First-principles data

| formula | case | functional | remark | result |
|---|---|---|---|---|
| hydrolytic cleavage of the silicon–germanium bond of the SiGe model compound SiH2(GeH3)-GeH3 by H2O in an aqueous medium | direct mechanism in pure water, no adduct, 2 extra explicit H2O | LC-ωPBE-D3(BJ)/SMD//B3LYP-D4 | this method missed its lab check; rough, as its top isn't a saddle; ωB97M-V's barriers for Ge and SiGe are far above those from measured etch rates | largest free energy barrier at 25 °C measured from the reactants or any preceding minimum 147.0 kJ mol⁻¹; log10 of the per-bond transition state theory rate in s⁻¹ at 25 °C in pure H2O -13.0 |
| aqueous cleavage of the Hf-O bond of Hf(OH)3-OY(OH)2(H2O) (a cluster model of doped or mixed HfO2) by acid hydrolysis with H3O⁺ | with 3 extra water molecules treated explicitly, 1 mol L⁻¹ etchant, via hydrolysis | LC-ωPBE-D3(BJ)/SMD//B3LYP-D4 | this method missed its lab check; the metal has fewer neighbors than in many solids, so may react far more easily than its film; the metal may hold too few waters; ωB97M-V's barriers on metals are below measured ones; forms with a further bridge, which can be much lower, were left out | largest free energy barrier at 25 °C measured from the reactants or any preceding minimum 48.5 kJ mol⁻¹; common logarithm of the transition-state theory (TST) rate per bond per second in 1 molar etchant at 25 °C 4.3 |